rev-vdW-DF2 gives the reaction Mo(HN(CH3)2)(N(CH3)2)(NH)* → Mo(N(CH3)2)(NH)* + HN(CH3)2* on Mo/N-terminated β-Mo2N(001) (remark: the barrier may be too low, as DFT didn't follow the whole path) a dTS(Mo-N), breaking bond of 3.58 angstrom, a magnitude of the imaginary frequency at the transition state in the rigid-slab approximation of 52 cm⁻¹, a net Bader charge on the adsorbate in the activated complex of -0.60 e and a zero-point energy contribution to the forward activation barrier of -0.10 eV. rev-vdW-DF2 predicts that dissociation of adsorbed Mo(CH3C(CH2)(CH3)N) into Mo* and CH3C(CH2)(CH3)N* on Mo(321) (remark: an earlier saddle may be higher) has a dTS(Mo-N), breaking bond of 2.56 angstrom, a magnitude of the imaginary frequency at the transition state in the rigid-slab approximation of 74 cm⁻¹, a net Bader charge on the adsorbate in the activated complex of -1.16 e and a zero-point energy contribution to the forward activation barrier of 0.02 eV.